{"compound": "tetragonal Au6Si", "space_group": "P4/mmm", "system": "V_Si^0, Si-rich limit, 28-atom supercell", "method": "HSE06 hybrid DFT", "remark": "doubtful: it includes the strain energy of another functional's geometry", "E_f [eV]": 0.54}